Computed values

r2SCAN gives vanadium (V, which isn't a vacancy) on Zr's site in monoclinic ZrO2 (space group P21/c) (net spin 2 μB at charge -1 and 3 μB at charge -2) (remark: such energies were too low in their lab check) a vertical optical ionization energy, electron to the conduction band, initial charge state -2 of 1.26 eV.